Calculated properties

Within DFT (r2SCAN), Na<sub>5</sub>GaGe<sub>2</sub> (space group P2<sub>1</sub>/m) is found to have an enthalpy of formation of -0.20 eV atom⁻¹.

Within DFT (r2SCAN), In<sub>2</sub>HfS<sub>3</sub> (space group P2<sub>1</sub>/m) is found to have an enthalpy of formation of -1.12 eV atom⁻¹.

divanadium phosphide (space group Pnma) was studied in DFT (r2SCAN), where its enthalpy of formation equals -0.87 eV atom⁻¹.

Within DFT (r2SCAN), PbSc<sub>2</sub>Te<sub>4</sub> (space group C2/m) is found to have an enthalpy of formation of -1.15 eV atom⁻¹.

Within DFT (r2SCAN), MgPd<sub>5</sub> (space group R32) is found to have an enthalpy of formation of -0.31 eV atom⁻¹.

Within r2SCAN+rVV10, Na<sub>2</sub>MgTe<sub>2</sub> (space group Ibam) is found to have an enthalpy of formation of -1.07 eV atom⁻¹.

Within PBE0, orthorhombic indium molybdate is found to have an enthalpy of formation of -1.91 eV atom⁻¹.

Within DFT (PBEsol), NdAuGa<sub>3</sub> (space group I4mm) is found to have an enthalpy of formation of -0.65 eV atom⁻¹.

Within r2SCAN+rVV10, perovskite dysprosium orthogallate is found to have an enthalpy of formation of -3.09 eV atom⁻¹.

Within r2SCAN+D4, hafnium tritelluride (space group P2<sub>1</sub>/m) is found to have an enthalpy of formation of -0.73 eV atom⁻¹.

Within r2SCAN+rVV10, Ga4Se3S2 (space group C2/m) is found to have an enthalpy of formation of -0.54 eV atom⁻¹.

Within r2SCAN+U, NiIn<sub>2</sub>GeO<sub>6</sub> (space group P2<sub>1</sub>/c) is found to have an enthalpy of formation of -1.76 eV atom⁻¹.

Within hybrid DFT (HSE06), Sr2In2O5 (space group Pbcm) is found to have an enthalpy of formation of -2.10 eV atom⁻¹.

Within r2SCANh, In<sub>5</sub>P<sub>3</sub>Te<sub>3</sub> (space group Pmm2) is found to have an enthalpy of formation of -0.42 eV atom⁻¹.

Within DFT (r2SCAN), BaSi6N8 (space group Imm2) is found to have an enthalpy of formation of -1.32 eV atom⁻¹.

Mg<sub>30</sub>FeNbO<sub>32</sub> (space group P4/mmm) was studied in r2SCAN+U, where its enthalpy of formation equals -2.93 eV atom⁻¹.

CdZnTeS (space group R3m) was studied in DFT (r2SCAN), where its enthalpy of formation equals -0.58 eV atom⁻¹.

Within r2SCAN+rVV10, Cu2BeGeTe4 (space group I-4) is found to have an enthalpy of formation of -0.19 eV atom⁻¹.

wakefieldite (yttrium orthovanadate) was studied in PBE0, where its enthalpy of formation equals -3.18 eV atom⁻¹.

InSbTe2 (space group R3m) was studied in DFT (r2SCAN), where its enthalpy of formation equals -0.17 eV atom⁻¹.

Within HSEsol, ZnSc<sub>2</sub>S<sub>4</sub> thiospinel is found to have an enthalpy of formation of -1.84 eV atom⁻¹.

MgAl<sub>2</sub>SiN<sub>4</sub> (space group Pmn2<sub>1</sub>) was studied in DFT (r2SCAN), where its enthalpy of formation equals -1.50 eV atom⁻¹.

Within DFT (r2SCAN), Zr10C9 (space group C2/c) is found to have an enthalpy of formation of -0.99 eV atom⁻¹.

SrHfGeO<sub>5</sub> (space group C2/c) was studied in hybrid DFT (HSE06), where its enthalpy of formation equals -2.87 eV atom⁻¹.

Ni<sub>3</sub>InSn<sub>2</sub> (space group P6/mmm) was studied in DFT (PBEsol), where its enthalpy of formation equals -0.29 eV atom⁻¹.

Within r2SCAN+rVV10, Sc<sub>2</sub>Si (space group Pnma) is found to have an enthalpy of formation of -0.68 eV atom⁻¹.

Within DFT (r2SCAN), heazlewoodite (nickel subsulfide) is found to have an enthalpy of formation of -0.43 eV atom⁻¹. In experiments on it, the formation enthalpy is -47.5 kcal/mol (298 K, H2-H2S equilibrium).

Within DFT (r2SCAN), CaCu<sub>6</sub>Ge<sub>2</sub> (space group R-3m) is found to have an enthalpy of formation of -0.10 eV atom⁻¹.

Within r2SCAN+rVV10, aluminum chloride (space group C2/m) is found to have an enthalpy of formation of -1.86 eV atom⁻¹. Experimentally, it has a formation enthalpy of -704.2 kJ/mol, or -1.825 eV/atom (298.15 K).

Within DFT (r2SCAN), La<sub>5</sub>IrSe<sub>4</sub> (space group I4/m) is found to have an enthalpy of formation of -1.98 eV atom⁻¹.

hafnium pentatelluride (space group Cmcm) was studied in vdW-DF3-opt2, where its enthalpy of formation equals -0.42 eV atom⁻¹.

Within r2SCAN+rVV10, gallium arsenide is found to have an enthalpy of formation of -0.44 eV atom⁻¹. In the lab, it shows a formation enthalpy of -71 kJ/mol (298 K).